We ran DD-r2SCANH with spin-orbit coupling on NaSn2Br5 in C2/c and found that its theoretical energy gap is 3.71 eV. We ran PET-OMAD, anharmonic (SCPH) (on a structure that the potential relaxed and DFT didn't) on Ag2CaF6Hg in R-3, No. 148 (temperature: 300) and found that its MLIP-based SCPH lowest static phonon frequency of the superlattice at 300 K is -3 cm^-1, its SCPH static frequency of the lowest cell-doubling phonon at 300 K with an MLIP is 14 cm^-1, its static SCPH frequency of the lowest zone-center optical mode (when polar) at 300 K using an MLIP is 6 cm^-1, its lattice anharmonicity σ from SCPH calculations at 300 K with a machine-learned force field is 0.49 and its vibrational free energy F_vib at T = 300 K (SCPH, ML potential) is -36.9 meV atom⁻¹. We ran PBEsol on CN4Th2 in Cmce, No. 64 and found that its static ε_r is 24.2. When C3Li2N6Th in P63/mcm, No. 193 is calculated with r2SCAN, the ion-clamped dielectric constant (r²SCAN) is 3.82. We ran r2SCAN+rVV10 on BiBr3 in P21/c and found that its lowest optical phonon frequency is 28 cm^-1 and its maximum vibrational wavenumber is 192 cm^-1. We ran r2SCAN+rVV10 on ClGeSbTe2 in R3m, No. 160 and found that its V/N is 29.3 Å³/atom. We ran r2SCAN on TaVOs in P3m1 and found that its V/N is 15.0 Å³/atom. We ran PBEsol on Hf3S6Sr in C2/m, No. 12 and found that its theoretical energy gap is 0.00 eV.